Calculated properties

scandium hafnium zirconium nitride ScHf₂ZrN [#63]
functional: PBE
atomic volume: 19 Å³/atom

TaMo3S8 [Pmm2]
functional: GFN1-xTB (tight binding)
remark: doubtful: it relaxed to a cell whose proportions differ from the given one's by over 8%
electronic DOS in a window of about ±0.4 eV centered on the Fermi energy: 0.297 states/eV per atom

indium gallium antimonide In₂GaSb₃ [#156], Ga-site Mg (Mg_Ga), 1 out of 4
functional: r2SCAN
lattice parameter a: 4.552 Å
lattice parameter c: 11.17 Å
⟨d⟩ from the doped site to its 4 NNs: 2.797 Å
relative change in volume per atom: 0.886 %

D022 niobium trialuminide, (100) surface plane, thickness t = 3.8 Å
functional: PET-MAD-S 1.6 (machine-learned potential)
surface energy γ: 2.1 J m-2

scandium tantalate [#65]
functional: MACE-MPA-0 (machine-learned potential)
atomic volume: 12 Å³/atom

cubic BaSnO3 [Pm-3m], neutral Ba vacancy, 35-atom cell
functional: PBEsol
average displacement of first-nearest-neighbor atoms away from the defect site: 0.123 Å
largest displacement magnitude among host-lattice atoms: 0.141 Å

platinum palladium silicide PtPdSi₂ [#26], (010) surface plane, thickness t = 12.0 Å
functional: PBEsol
work function Φ: 4.8 eV

ordered InP₀.₅As₀.₅ [#166], (112̄0) surface plane, thickness t = 3.9 Å
functional: PBEsol
electronic DOS in a window of about ±0.2 eV centered on the Fermi energy: 0.314 states/eV per atom

orthorhombic platinum silicide
functional: optB88-vdW
electronic DOS in a window of about ±0.2 eV centered on the Fermi energy: 0.245 states/eV per atom

HgZnS₂O₈ [#6]
functional: PW91
ΔE_f: -1.3 eV atom⁻¹

niobium tungsten molybdenum silicide NbWMoSi₆ [#42], neutral B at an interstitial site (Bᵢ), supercell of 27 atoms
functional: r2SCAN
electronic DOS in a window of about ±0.4 eV centered on the Fermi energy: 0.142 states/eV per atom

tin disulfide [#137]
functional: PBE+D3(BJ)
atomic volume: 25 Å³/atom